Formula; Symmetry; System; Theory; Result
cubic WRu₂In; #225; -; PBE; "average DOS within approximately ±0.2 eV of the Fermi level 1.243 states/eV per atom; mean carrier speed at the Fermi energy 2.048 10⁵ m/s"
trigonal AlB₂N₂P; #156; -0.75% (0001) biaxial strain; LAK; "strain energy Es 1.931 meV/atom; half-trace of the in-plane stress tensor (compression negative) -3.751 GPa"